{"compound": "gas-phase dissociation CHF=CH⁺ (rearranged) → C2HF⁺ + H", "system": "parent molecule: 2-fluorovinyl radical", "method": "ωB97M-V//ωB97X-D3(BJ)", "remark": "not checked against measurements", "dissociation energy at 0 K [eV]": 4.51}